compound  symmetry  method  remark  result
Fe2NiPt6  Fmmm  r2SCAN meta-GGA  -  principal component of the electric field gradient at the iron site -1.71 ×10²¹ V/m²; (V_xx − V_yy)/V_zz at the Fe site 0.22; principal component of the electric field gradient at the nickel site 1.54 ×10²¹ V/m²; (V_xx − V_yy)/V_zz at the Ni site 0.20; absolute value of the nuclear quadrupole coupling constant of nickel 6.02 MHz; highest-frequency Ni NQR line 3.03 MHz
Ni3Pb2S2  R-3m  r2SCAN meta-GGA  -  reflectivity (450 nm) 50 %; reflectivity (550 nm) 50 %; reflectivity (633 nm) 48 %; reflectivity (650 nm) 47 %
rhombohedral Na3Sc3ZrSe8  R-3m  HSE06 hybrid DFT  -  computed VBM–CBM gap 1.8 eV
orthorhombic Sr3Zn2In  Cmmm  r2SCAN meta-GGA  -  interband contribution to ε_2 at 3 eV 4.4; interband contribution to ε_2 at 5 eV 4.7
Hf2Nb2Pd  I4/mmm  r2SCAN meta-GGA  metallic, and in good metals electrons carry most of the heat  B/G 2.69; speed of longitudinal sound waves 4.47 km s⁻¹; transverse wave speed c_T 2.23 km s⁻¹; Debye velocity 2.50 km s⁻¹; characteristic Debye temperature Θ 281 K; minimum lattice contribution to the thermal conductivity 0.71 W/m·K
tetragonal samarium orthovanadate  I41/amd  r2SCAN meta-GGA  -  principal component of the electric field gradient at the vanadium site -4.19 ×10²¹ V/m²; (V_xx − V_yy)/V_zz at the V site 0.00; absolute value of the nuclear quadrupole coupling constant of vanadium 5.27 MHz; highest-frequency V NQR line 1.13 MHz; principal component of the electric field gradient at the oxygen site 1.95 ×10²¹ V/m²; (V_xx − V_yy)/V_zz at the O site 0.62
Mg2Rh2Ga  P4/mbm  r2SCAN meta-GGA  -  reflectivity (450 nm) 49 %; reflectivity (550 nm) 53 %; reflectivity (633 nm) 52 %; reflectivity (650 nm) 53 %
rhombohedral InGaAsP  R3m  r2SCAN with spin–orbit coupling  -  valence-band spin-splitting energy 0.00 meV; spin splitting of the conduction band 0.00 meV; SOC-induced spin-splitting parameter α (conduction band) 0.33 eV Å